crystal; system; method; remark; ΔEB(Ga 1s, initial state) with respect to the pristine-film Ga average [eV]; initial-state ΔBE(Ga 1s) vs. the same atom without the defect [eV]
amorphous indium-gallium oxide (1:2 In:Ga); "Ga atom (bonded to 5 O; 3.99 Å from the defect) at an O vacancy holding one H (charge -1; as H on metal; the missing O was bonded to 4 In; nearest metals In at 2.0 Å, In at 2.1 Å, In at 2.2 Å, In at 2.8 Å and Ga at 3.3 Å)"; r²SCAN; "not checked against measurements; a learned potential made the glass; metals trap two of the electrons, and in HSE06 such forms are almost never as stable as charge +1; without the cell's charged background, about 0.2 eV higher per unit of positive charge; with the core hole its sign may differ"; -0.09; -0.25
a-InGaZnO4 obtained at a quenching rate of 270 K ps⁻¹; "Ga atom (bonded to 4 O; 3.87 Å from the defect) at an O vacancy holding two H (charge +2; as one H on metal and a hydroxyl; the missing O was bonded to 1 In, 1 Ga and 2 Zn; nearest metals Ga at 1.8 Å, In at 2.1 Å, Zn at 2.4 Å, Zn at 2.5 Å and In at 3.5 Å)"; r²SCAN; "not checked against measurements; a learned potential made the glass; without the cell's charged background, about 0.2 eV higher per unit of positive charge; with the core hole its sign may differ"; 0.07; 0.04
amorphous Ga2O3; "Ga atom (bonded to 4 O; 3.67 Å from the defect) at interstitial H (charge +1; as a hydroxyl; nearest metals Ga at 2.4 Å, Ga at 2.4 Å, Ga at 2.7 Å, Ga at 2.7 Å and Ga at 2.7 Å)"; r²SCAN; "not checked against measurements; a learned potential made the glass; without the cell's charged background, about 0.2 eV higher per unit of positive charge; with the core hole its sign may differ"; 0.18; 0.07
amorphous indium-gallium oxide (2:1 In:Ga); "Ga atom (bonded to 4 O; 2.87 Å from the defect) at an O vacancy holding one H (charge +1; as H on metal; the missing O was bonded to 3 In and 1 Ga; nearest metals In at 2.1 Å, Ga at 2.1 Å, In at 2.4 Å, In at 2.6 Å and In at 3.3 Å)"; r²SCAN; "not checked against measurements; a learned potential made the glass; without the cell's charged background, about 0.2 eV higher per unit of positive charge; with the core hole its sign may differ"; 0.15; 0.07
amorphous gallium-zinc oxide (1:2 Ga:Zn); "Ga atom (bonded to 4 O; 3.83 Å from the defect) at an O vacancy holding two H (charge +2; as one H on metal and a hydroxyl; the missing O was bonded to 2 Ga and 1 Zn; nearest metals Ga at 1.8 Å, Ga at 1.9 Å, Zn at 2.3 Å, Zn at 2.7 Å and Zn at 3.6 Å)"; r²SCAN; "not checked against measurements; a learned potential made the glass; without the cell's charged background, about 0.2 eV higher per unit of positive charge; with the core hole its sign may differ"; -0.20; 0.15
amorphous phase of In-Ga-Zn-O with 2:2:1 cation stoichiometry; "Ga atom (bonded to 4 O; 2.97 Å from the defect) at interstitial H (charge +1; as a hydroxyl; nearest metals Zn at 2.4 Å, Zn at 2.6 Å, In at 2.7 Å, In at 2.7 Å and In at 2.8 Å)"; r²SCAN; "not checked against measurements; a learned potential made the glass; without the cell's charged background, about 0.2 eV higher per unit of positive charge; with the core hole its sign may differ"; 0.25; 0.02
amorphous Ga-Zn oxide (Ga:Zn = 5:1); "Ga atom (bonded to 4 O; 2.86 Å from the defect) at an O vacancy holding one H (charge -1; as H on metal; the missing O was bonded to 2 Ga and 1 Zn; nearest metals Ga at 1.2 Å, Ga at 1.8 Å, Zn at 2.5 Å, Ga at 3.3 Å and Ga at 3.3 Å)"; r²SCAN; "not checked against measurements; a learned potential made the glass; metals trap two of the electrons, and in HSE06 such forms are almost never as stable as charge +1; without the cell's charged background, about 0.2 eV higher per unit of positive charge; with the core hole its sign may differ"; 0.10; 0.02
amorphous phase of In-Ga-Zn-O with 5:1:3 cation stoichiometry; "Ga atom (bonded to 4 O; 3.62 Å from the defect) at an O vacancy holding one H (charge +1; as H on metal; the missing O was bonded to 2 In, 1 Ga and 1 Zn; nearest metals Ga at 2.0 Å, In at 2.3 Å, In at 2.5 Å, Zn at 2.5 Å and In at 3.4 Å)"; r²SCAN; "not checked against measurements; a learned potential made the glass; without the cell's charged background, about 0.2 eV higher per unit of positive charge; with the core hole its sign may differ"; -0.07; -0.38